DFT results

NaSr3IrO6 (space group No. 167) / r2SCAN meta-GGA / convex hull distance ΔE_hull: 0.0 meV/atom / atomization energy per atom: 5.10 eV atom⁻¹ / crystallographic density D_x: 6.17 g/cm^3 / ΔE_f with SOC: -2.327 eV atom⁻¹
CoAuGe2 (space group No. 166) / r2SCAN meta-GGA / atomic volume: 16 Å³/atom
Ti2Ta2In (space group No. 139) / r2SCAN meta-GGA / Ti 3d orbital occupancy per atom: 2.9 / E_F-referenced center of mass of the occupied Ti 3d partial DOS: -1.31 eV / Ta 5d orbital occupancy per atom: 4.1 / E_F-referenced center of mass of the occupied Ta 5d partial DOS: -1.65 eV / In 5s orbital occupancy per atom: 1.2 / E_F-referenced center of mass of the occupied In 5s partial DOS: -6.04 eV
Ti3Pd2Zn2 (space group No. 166) / r2SCAN meta-GGA / E_form: -0.4 eV atom⁻¹